When tetragonal PdCu2Al3 (P4/mmm) is calculated with EAM (force field) (remark: doubtful: it relaxed to a cell whose proportions differ from the given one's by over 8%), the mean atomic volume is 15.2 Å^3/atom.

When tetragonal W3Pt2Ni (P4/mmm) is calculated with HSE06 (remark: without LO-TO splitting), the highest phonon wavenumber at q = 0 (without LO–TO splitting) is 224 1/cm.

When NiSe2 (P-3m1) is calculated with HSE06 (remark: doubtful: it includes the strain energy of another functional's geometry), the relative energy (pyrite phase = 0) is -98.49 meV atom⁻¹.

We ran LDA on orthorhombic Ni2N (Pbcn) and found that its mean density of states in a window of roughly ±0.4 eV centred on EF is 0.922 states/eV per atom.

When beta-Mn2V2O7 (C2/m) is calculated with PBEsol (remark: doubtful: it relaxed to a cell whose proportions differ from the given one's by over 8%), the magnetization M is 0.91 μB per atom.

When tetragonal Pd4SnSb (P4mm) (at the lattice parameters of Ag4SnSb) is calculated with PBEsol, the average nearest-neighbor distance ⟨dNN⟩ is 2.772 Å and the mean radius of the first coordination shell around the palladium site is 2.960 Å.

When cubic MgCa (Pm-3m) is calculated with HSE06, the mean density of states in a window of roughly ±0.2 eV centred on EF is 0.665 states/eV per atom, the Voigt–Reuss–Hill shear modulus is 15.01 GPa, the Young's modulus (Voigt–Reuss–Hill average) is 37.70 GPa, the elastic constant C11 is 33.76 GPa, the elastic constant C12 is 21.65 GPa and the elastic constant C44 is 27.10 GPa.

We ran N12 on tetragonal ZrSeS (P-4m2) (uniaxial [100] strain of +1%) and found that its mean atomic volume is 24.0 Å^3/atom.

When monoclinic SnTaO3 (C2) (+1.6% equibiaxial strain in (100), other strain components zero) is calculated with HSE06, the calculated band gap is 0.00 eV.

When tetragonal Al2GeTe (I-42d) (at p = 4 GPa) is calculated with PET-OMAD-S (machine-learned potential), the Voigt–Reuss–Hill shear modulus is 26.60 GPa, the Young's modulus (Voigt–Reuss–Hill average) is 70.84 GPa, the elastic constant C11 is 92.10 GPa, the elastic constant C12 is 59.61 GPa, the elastic constant C13 is 58.24 GPa and the elastic constant C33 is 94.90 GPa.

We ran PET-OMat-S (machine-learned potential) on tetragonal Hf2ZrGe2 (P4/mbm) and found that its incompressibility is 126 GPa.

When tetragonal WPd6Ga (P4/mmm) is calculated with PBEsol, the calculated band gap is 0.00 eV.